Formula, System, Theory, Length of its F-Si bond to the surface (before the kick) [Å], Bader charge of the kicked F (before the kick) [e]
H-terminated Si(100)-(2×1) (one H per dimer atom) after addition of 1.7 HF per nm², "recoil ejection of F from the surface, kick along the outward normal to the F atom, which has 1 F-Si bond to the surface and lies 0.13 Å below the highest atom, 1.18 nm² cell at 0 K", r2SCAN, 1.60, -0.85